{"formula": "Zr4Ti4CdAg3", "sg": "I4mm", "xc": "SevenNet-l3i5 (machine-learned potential)", "lowest optical phonon at the zone centre (negative if imaginary) [cm⁻¹]": 39.63}
{"formula": "InGeSb", "sg": "No. 160", "xc": "LDA", "lowest optical phonon at the zone centre (negative if imaginary) [cm⁻¹]": 61.83}
{"formula": "Pb2HgSnS4", "sg": "No. 25", "xc": "SevenNet-0 (machine-learned potential)", "lowest optical phonon at the zone centre (negative if imaginary) [cm⁻¹]": -100.5}
{"formula": "Cd5ZnS2Te4", "sg": "No. 156", "xc": "SOGGA", "lowest optical phonon at the zone centre (negative if imaginary) [cm⁻¹]": 17.31}
{"formula": "RuF2Br2", "sg": "No. 65", "xc": "optB88-vdW", "remark": "not the ground state", "lowest optical phonon at the zone centre (negative if imaginary) [cm⁻¹]": 81.96}
{"formula": "NbCu2", "sg": "P6/mmm", "xc": "PBEsol", "lowest optical phonon at the zone centre (negative if imaginary) [cm⁻¹]": 109.9}
{"formula": "Ta4Mo3", "sg": "No. 160", "xc": "EAM (force field)", "lowest optical phonon at the zone centre (negative if imaginary) [cm⁻¹]": 104.0}
{"formula": "C12H14MnN4O14", "sg": "No. 2", "case": "at p = 1.5 GPa", "xc": "rVV10", "remark": "doubtful", "lowest optical phonon at the zone centre (negative if imaginary) [cm⁻¹]": 69.21}
{"formula": "GaAl3P3Sb", "sg": "No. 160", "xc": "HISS+SOC", "lowest optical phonon at the zone centre (negative if imaginary) [cm⁻¹]": 103.8}
{"formula": "SnHfSSe3", "sg": "No. 6", "xc": "rVV10", "lowest optical phonon at the zone centre (negative if imaginary) [cm⁻¹]": 41.92}
{"formula": "Rh4Zn3Sn", "sg": "I4/mmm", "xc": "PBEsol", "lowest optical phonon at the zone centre (negative if imaginary) [cm⁻¹]": 119.0}
{"formula": "Ca4Ag4Bi3Sb", "sg": "No. 107", "xc": "PET-OMAD-S (machine-learned potential)", "lowest optical phonon at the zone centre (negative if imaginary) [cm⁻¹]": 22.66}
{"formula": "FeCoNi3", "sg": "No. 160", "xc": "MEAM (force field)", "lowest optical phonon at the zone centre (negative if imaginary) [cm⁻¹]": 84.14}
{"formula": "Mg3CdAg2", "sg": "P4/mmm", "xc": "SevenNet-0 (machine-learned potential)", "remark": "doubtful: it relaxed to a cell whose proportions differ from the given one's by over 8%", "lowest optical phonon at the zone centre (negative if imaginary) [cm⁻¹]": 59.34}
{"formula": "Y2Cu4Bi5", "sg": "No. 139", "xc": "PBEsol", "lowest optical phonon at the zone centre (negative if imaginary) [cm⁻¹]": -48.29}
{"formula": "B5Al2Sb7", "sg": "No. 119", "xc": "PET-OMat-S (machine-learned potential)", "lowest optical phonon at the zone centre (negative if imaginary) [cm⁻¹]": 40.50}